DFT results

Q: What does r2SCAN meta-GGA give for Al2S3 (R-3c)?
A: The wavenumber ν̃ of the most intense IR line is 359 cm⁻¹, the integrated intensity of the strongest infrared absorption band is 1654 km/mol, the total integrated IR intensity is 3843 km/mol and the highest polar LO phonon frequency is 487 cm⁻¹.

Task: estimate the r2SCAN+rVV10 and r2SCAN result for ErTlS₂ (#166).
Answer: wavenumber ν̃ of the most intense IR line 180 cm⁻¹, integrated intensity of the strongest infrared absorption band 1235 km/mol, total integrated IR intensity 1913 km/mol and highest polar LO phonon frequency 294 cm⁻¹